Simulation summary

crystal; symmetry; case; method; remark; result
Mn₁₆CoNi₃Bi₈; P422; -; r2SCAN; -; "largest atomic moment 3.79 μB; magnetisation 1.37 T; size of the spin polarisation at Fermi level 58 %; lead of parallel spins over the best other order 65 meV per magnetic atom"
Ge(SO₄)(SeO₃); P3̄; -; r²SCAN+rVV10; -; net magnetic moment 0.0 μB/atom
Rh₄Pd₃; R3̄m; (0001) surface plane; r2SCAN; on (0001), with the saddle 0.05 eV below the gas; barrier to splitting gaseous H2 in r2SCAN 0 eV
SnS; P213; -; a fit to the RPA's screening (on r²SCAN's bands); -; inverse range of the screening 1.20 Å⁻¹